- UCo5Si3 (P4/mmm), +2.25% biaxial strain in the (001) plane: PBEsol+SOC electronic density of states near the Fermi level (within about 0.2 eV) 1.474 states/eV per atom, largest on-site spin moment 1.185 μB, largest orbital moment magnitude on any atom 2.082 μB
- Ru3Ir2Co2 (R-3m, No. 166): MACE-MPA-0 (machine-learned potential) compression modulus 285 GPa
- Pt2Al3 (P-3m1, No. 164), +2.4% uniaxial strain along [0001], other dimensions held: SCAN electronic density of states near the Fermi level (within about 0.2 eV) 0.165 states/eV per atom
- Pd6AuLi (P4/mmm, No. 123): r2SCAN+SOC electronic density of states near the Fermi level (within about 0.2 eV) 0.971 states/eV per atom